DFT results

Task: estimate the MACE-MPA-0 (machine-learned potential) result for CuZn5 (Cmmm).
Answer: volume 14.1 Å³/atom

Task: estimate the DFT (PBEsol) result for La₂Au₆Zn intermetallic (P3̄m1).
Answer: volume 20.8 Å³/atom

Q: What does OFR2 give for CsSbN2 (Fd-3m)?
A: The volume is 22.2 Å³/atom.

Q: What does r2SCAN meta-GGA give for NiSi₂P₃ (Cm) (ordered Imm2 structure)?
A: The volume is 17.1 Å³/atom.